| Crystal | Space group | Functional | Remark | Top optical phonon [cm-1] |
|---|---|---|---|---|
| Mn<sub>13</sub>Al<sub>4</sub>Sb<sub>2</sub>Si<sub>2</sub>O<sub>28</sub> | C2/m | r2SCAN+U | without LO-TO splitting | 945 |
| BaGeV<sub>2</sub>O<sub>8</sub> | P-3 | r2SCAN | without LO-TO splitting | 970 |